DFT results

PET-OMat-S (machine-learned potential) run on Cu7Ag (P-6m2), at a pressure of 3 GPa finished: V/N = 13.5 Å³/atom
PET-OMat-S (machine-learned potential) run on Al2RhRu2Mo (P4mm) finished: isotropic shear modulus μ (Hill approximation) = 99.04 GPa, Hill-averaged Young's modulus = 257.8 GPa, elastic stiffness coefficient c11 = 328.0 GPa, elastic stiffness coefficient c12 = 127.6 GPa, elastic stiffness coefficient c13 = 189.1 GPa, elastic stiffness coefficient c33 = 282.1 GPa
HSE06 run on TaLiO2 (P6_3/mmc) finished: heat of formation = -2.50 eV per atom
r2SCAN-L run on Re3SSe5 (Cm) finished: calculated E_g = 0.00 eV
r²SCAN run on Mg3STe2 (Imm2) finished: lowest optical-branch frequency at the BZ center (negative for an imaginary mode) = 57.19 cm^-1
r²SCAN run on Ga2VZr3C2 (P-3m1) finished: mass per unit volume = 6.450 g/cm3, average nearest-neighbour interatomic distance = 2.382 Å, a = 3.246 Å, lattice constant c = 27.55 Å, average distance from the V site to its 3 nearest neighbors = 2.113 Å
r2SCAN+rVV10 run on delafossite copper indium oxide, shear strain of +2.25% between the [0001] and [11-20] directions finished: electron effective mass = 0.51 m_0
v2-sregTM run on RbLi2CrO4 (I-42m), spins alternating (110) planes finished: largest local magnetic moment (spin contribution) = 0.887 Bohr magnetons
HSE06 run on Ba5Pt2Sn (I4/mcm) finished: V/N = 37.5 Å³/atom
EAM (force field) run on Al3Zr5 (I4/mcm), under uniaxial strain of -0.75% in the [001] direction finished: V/N = 21.5 Å³/atom
PBEsol run on KFeAlH6 (P312) (remark: without LO-TO splitting) finished: highest optical phonon frequency at Γ = 1866 cm^-1
MACE-MPA-0 (machine-learned potential) run on InAu4Mn3 (I4/mmm) (remark: not the ground state) finished: V/N = 17.5 Å³/atom